First-principles data

Crystal, System, Theory, Remark, O 1s binding energy relative to the average for oxygen in the defect-free film [eV]
a-InGaZnO (In:Ga:Zn = 1:4:1), "O atom (of a hydroxyl; neighbours Ga at 2.01 Å (which has 5 O), Ga at 2.12 Å (6 O), In at 2.26 Å (5 O); H at 0.989 Å; 0.99 Å from the defect) at interstitial H (charge +1; as a hydroxyl; nearest metals Ga at 2.4 Å, Ga at 2.5 Å, Ga at 2.6 Å, Ga at 2.6 Å and In at 2.7 Å)", r²SCAN ΔSCF, "a learned potential made the glass; without the cell's charged background, about 0.2 eV higher per unit of positive charge", 1.51
amorphous InGaZnO4 with a low mass density of 5.24 g cm⁻³, "O atom (neighbours Zn at 1.88 Å (which has 3 O), Zn at 2.00 Å (4 O), Zn at 2.03 Å (4 O), Zn at 2.06 Å (5 O)), pristine, quenched model 5", HSE06 ΔSCF on r²SCAN geometries, not checked against measurements; a learned potential made the glass, 0.21